Within optB88-vdW, a (10-10) film of La2PdAl6 (about 10 Å thick (on the ordered crystal's own axes), with Zn for the outermost Al) is found to have a calculated bandgap energy of 0.00 eV.
Ba2Pd4InSn3 (P-4m2) was studied in HSE06 hybrid DFT, where its average DOS within approximately ±0.4 eV of the Fermi level equals 0.499 states/eV per atom.
Within DFT (PBEsol), the (010) surface of HgSbTeI (Cm) (4.2 Å film) is found to have an EA of 3.62 eV.
Within HSE06 hybrid DFT, the (100) surface of Ni4Zn (I4/m) (8.3 Å film) (remark: doubtful) is found to have a work function φ of 4.15 eV.
A (010) slab of ordered Cd0.75Zn0.25Se0.75Te0.25 (Cm) (d_slab = 4.3 Å) was studied in HISS, where its EA equals 3.22 eV.
A neutral vacant tin site (Va(Sn)) in Sr3RhIn3Sn2 (P31m) (27 atoms per supercell, pure elements as reference) was studied in rev-vdW-DF2 (remark: doubtful: it includes the strain energy of another functional's geometry), where its formation energy equals 0.98 eV.
tetragonal lead titanate was studied in r2SCAN meta-GGA, where its unit-cell edge length a equals 3.869 Å, its c lattice constant equals 4.355 Å, its calculated density equals 7.722 g/cm^3, its mean NN distance equals 1.995 Å and its average distance from Pb to its 8 nearest neighbors equals 2.650 Å. Experimentally, it has a = 3.898, c = 4.151 Å (macedonite) and a density of 7.9 g/cm³ (single crystal).
Within DFT (PBEsol), a neutral Fe vacancy in EuFe2P2 (I4/mmm) (25-atom cell) is found to have an average DOS within approximately ±0.4 eV of the Fermi level of 1.443 states/eV per atom, a spin polarization near the Fermi level of 60.59 %, a total magnetization of the cell of 33.94 Bohr magnetons and a largest single-site spin moment (m_max) of 6.647 Bohr magnetons.